According to r2SCAN0+SOC, Ga₃InAs₂Sb₂ (space group R3m) ((112̄0)-plane biaxial strain: -3%) has a volume of 25.7 Å³ per atom.
At the DFT (PBEsol) level, ordered Mg₀.₅Zn₀.₅Se (space group Pmma) shows a shear modulus (Hill average) of 17.60 GPa, a Young's modulus (Hill average) of 47.64 GPa, a Poisson's ratio (Hill average) of 0.353, a longitudinal speed of sound in a polycrystal of 4.099 km/s and a transverse speed of sound in a polycrystal of 1.951 km/s.
According to PET-OMAD-S (machine-learned potential), WRhCu4 (space group F-43m) (remark: without LO-TO splitting) has a highest zone-center phonon frequency of 424 cm⁻¹.
According to hybrid DFT (HSE06), CaZnBr2 (space group R-3m) (on the lattice of CaHgBr2) has a calculated band gap of 3.06 eV.
At the HLE17 level, Ag2Zn2In2TeSe5 (space group P1) shows a mean electron effective mass of 0.13 electron masses.
At the hybrid DFT (HSE06) level, the potassium zinc antimonide K₄ZnSb₂ (space group R3̄m) shows a volume of 43.5 Å³ per atom.
According to DFT (r2SCAN), Ba2CaB2S6 (space group C2/m) has a hole mass (harmonic mean over directions) of 0.730 m_e.
According to rSCAN, TaW₃Mo₄ intermetallic (space group Pmmm) has a density of states within about 0.2 eV of the Fermi level of 0.495 states/eV per atom.
At the DFT (LDA) level, Ca₂CdAl₇ intermetallic (space group P4mm) shows a volume of 20.2 Å³ per atom.
According to PET-OMat-S (machine-learned potential), MnFe5P (space group P4/mmm) has a volume of 11.4 Å³ per atom.
According to MACE-MPA-0 (machine-learned potential), Ag₃Pt₅ intermetallic (space group Amm2) has a bulk modulus of 151 GPa.
At the hybrid DFT (HSE06) level, Ba2HfTiRh2P4 (space group C222) shows a calculated band gap of 0.00 eV.
According to DFT (PBEsol), LaNiAl4Ge2 (space group R-3m) (-1% biaxial strain in the (0001) plane) has a lowest optical phonon at the zone centre (negative if imaginary) of 85.10 cm⁻¹.
At the hybrid DFT (HSE06) level, In2Al3P2Sb3 (space group R3m) (at 0.5 GPa) shows a calculated band gap of 0.49 eV.
According to hybrid DFT (HSE06), SnCoCl₄F₂ (space group P1̄) has a mean electron effective mass of 0.69 electron masses.
According to DFT (PBEsol), TaTiN2 (space group Cmc21) has a resistivity at 300 K of 27.0 μΩ cm.